Computed values

MoSTe [R3m] (under uniaxial strain of +2% in the [1-100] direction, other dimensions fixed) was studied in rVV10, where its lowest optical phonon at the zone centre (negative if imaginary) equals 151.2 cm⁻¹. ScLi2SbS4 [C2/m] was studied in DFT (PBE), where its formation energy equals -1.2 eV/atom. Within DFT (PBE), FeKTe2 [C2/c] (ε_biax = +3% in the (010) plane) is found to have a longest distance from Fe to its first shell of neighbours of 2.570 Å and a strain normal to the (010) plane of -2.045 %. lead zirconate [Amm2] (ε_biax = +1.5% in the (100) plane) was studied in DFT (PBE), where its energy relative to the unstrained cell equals 4.241 meV/atom and its mean in-plane stress, positive in tension equals 2.870 GPa.